Computed values

- BeZn2Se2Te [P3m1]: r²SCAN+D3(BJ) computed band gap 1.95 eV
- Na3LuAs2 [C2/m]: HSE06 computed band gap 1.37 eV
- Na2H2Cl3F [Pm]: HSE06 computed band gap 6.39 eV
- Hf2O [Pnnm], (001) facet, film thickness 7.9 Å: HSE06 computed band gap 0.00 eV
- In5PAs2Sb2 [I-4m2], (100) facet, film thickness 4.4 Å: HSE03 computed band gap 1.33 eV
- BiInO3 [Pna21], (010) surface, 8.4 Å film: HSE06 computed band gap 3.77 eV
- TaCu2Al [P4mm]: HISS computed band gap 0.00 eV
- Zr2VCo3 [P63/mmc], (10-10) surface, 13.0 Å film: HSE06 computed band gap 0.00 eV
- TiMoAl2 [Imm2], (010) facet, film thickness 6.3 Å: HSE03 computed band gap 0.00 eV
- CaMgB8 [Pmn21]: HSE06 computed band gap 0.35 eV
- LiMnF4 [P21/c], (110) facet, film thickness 8.5 Å: r2SCAN computed band gap 1.56 eV
- YMoO3 [Pnma], (001) facet, film thickness 10.4 Å: r2SCAN (remark: not the ground state) computed band gap 0.53 eV